O_i near the a-Al2O3/a-SiO2 interface (2.6 Å into the amorphous Al2O3 from interface 1, bonded to 1 Al + 1 Si at charge +1, bonded to 1 Al + 1 Si at charge -2) was studied in HSE06 (remark: one site in one model; the defect moves or rebonds away from this site; this method missed its lab check), where its isotropic O-17 hyperfine coupling constant of the atom with the largest spin density, charge state +1 equals -49.1 MHz.
near-interface Zn_Si in an a-SiO2/a-InGaZnO4 stack (1.0 Å into the amorphous SiO2 from interface 1, at a site bonded to 4 O) was studied in HSE06 (remark: one site in one model; this method missed its lab check), where its isotropic O-17 hyperfine coupling constant of the atom with the largest spin density, charge state 0 equals -24.6 MHz.
Within HSE06, O_i near the a-HfO2/a-InGaZnO4 interface (6.9 Å into the amorphous InGaZnO4 from interface 2, bonded to 1 In + 1 O + 1 Zn at charge 0, bonded to 1 Ga + 3 Zn at charge -2) (remark: one site in one model; this method missed its lab check) is found to have an isotropic O-17 hyperfine coupling constant of the atom with the largest spin density, charge state -1 of -77.7 MHz.
an O vacancy with added NH near the interface of orthorhombic Hf0.5Zr0.5O2(100) on amorphous SiO2 (0.3 Å into the orthorhombic Hf0.5Zr0.5O2 from interface 1) was studied in HSE06 (remark: one site in one model; this method missed its lab check), where its isotropic O-17 hyperfine coupling constant of the atom with the largest spin density, charge state +1 equals -68.9 MHz.